Calculated properties

Compound  System  Functional  Remark  Change in E_ads with respect to the pristine surface (positive = less strongly bound) [eV]
(CH3)2NNH2 on the cymene-covered Ru(0001) surface (0.6 cymene nm⁻²)  1.59 nm² cell, cymene: p-cymene  RPBE//rev-vdW-DF2  the same calculation in rev-vdW-DF2 missed its lab check on clean surfaces; the clean surface's cell may differ in width  0.31